| formula | case | method | remark | result |
|---|---|---|---|---|
| gaseous SnMeCl3 | name: trichloro(methyl)tin | binary-encounter-Bethe (BEB) theory on Hartree-Fock orbitals with an ωB97M-V threshold | not checked against measurements | total electron-impact ionization cross section at 12 eV 0.0835 Å²; total electron-impact ionization cross section at 15 eV 1.50 Å²; total electron-impact ionization cross section at 20 eV 5.24 Å²; total electron-impact ionization cross section at 30 eV 10.3 Å²; total electron-impact ionization cross section at 50 eV 14.3 Å²; total electron-impact ionization cross section at 70 eV 15.0 Å² |
| sphalerite-structure Al0.83Sc0.17N:Lu (8.33 at.% of cations) | zero stress, one Al36Sc8Lu4N48 special quasirandom structure (SQS) | r²SCAN+rVV10 | - | effective coordination number of N 3.8; mean bond length of N 1.937 Å |
| clean (010)-oriented NiSi surface (Pnma convention, b shorter than a and c) | surface Si atom (bonded to 4 Ni and Si, and to C of the adsorbate; 0.2 Å above the adsorbate-free surface's top heavy atom) beside reacted AlMeCl2 (split into AlCl2 (on Ni and Si) and CH3 (on Si)), coverage = 0.89/nm2 | r²SCAN ΔSCF on r²SCAN+rVV10 geometries | its lab check passed, but had no case like this; the thin slab distorts; the surface is metastable, as it has a lower form; other products may be lower | core-level Si 2p3/2 binding energy (from the Fermi level, calibrated to one measured line) 99.15 eV; core-level Si 2p3/2 binding-energy shift (relative to the substrate's own line) -0.42 eV; initial-state part of the Si 2p3/2 shift (relative to the substrate's own line) -0.50 eV; final-state (screening) part of the Si 2p3/2 shift (relative to the substrate's own line) 0.08 eV |
| gas-phase reaction SiBr3N(CH3)2 → SiBr3NCH3 + CH3 | - | a collision-limit estimate on PBE0-D3(BJ) with Lindemann falloff | not checked against measurements | log10 of an upper bound on the rate constant in s⁻¹ (300 °C, in 100 Pa of N2) -12.5 |
| gaseous FeCl2 | name: iron dichloride | r²SCAN-D4//ωB97X-D3(BJ) | not checked against measurements | vertical ionization energy 9.76 eV; adiabatic ionization energy 9.61 eV; vertical electron affinity 2.08 eV; adiabatic electron affinity 2.07 eV; anion vertical detachment energy 2.17 eV |
| Si adatom on Mo/Si-terminated A15 Mo3Si(211) | without reconstruction, thermodynamically most stable termination | RPBE | the same calculation in r2SCAN missed its lab check on pure metals' adatoms; a lower path may exist; this ideal face wouldn't be stable in equilibrium | migration barrier (along [01-1]) 1.47 eV |
| dissociative (e,2e) ionization of gas-phase Pt(OAc) to Pt⁺ and neutral OAc | - | CCSD(T)//ωB97X-D3(BJ) | not checked against measurements; includes a large, rough spin-orbit shift | thermochemical threshold energy at 0 K 11.92 eV |
| In,Nb-codoped polar orthorhombic HfO2 (Pca2₁) with 3.12% In and 3.12% Nb on the cation sites | zero stress, one Hf30InNbO64 special quasirandom structure (SQS) | DFT-r2SCAN | not checked against measurements | Hill bulk modulus 215 GPa; Hill shear modulus 115 GPa |